Calculated properties

Compound & Symmetry & System & Method & Solution enthalpy ΔH_sol of gallium [eV] & Enthalpy of dissolution per Ga atom at saturation [eV] & Relaxation volume of the Ga solute [Å³] & Heat of solution at saturation minus that from the element [eV] \\
\hline
TaGe2 & Pnma & dilute Ga solute & r2SCAN & 0.46 & 0.52 & 1.4 & 0.06 \\